DFT results

CaAg5 in F-43m, cubic by MS2 => density of electronic states g(E) within roughly 0.2 eV on either side of the Fermi level 0.416 states/eV per atom
Sn5Ge4Si3 in P3m1, trigonal by PET-MAD-S 1.6 (machine-learned potential) (remark: without LO-TO splitting) => highest optical phonon frequency at Γ 372 1/cm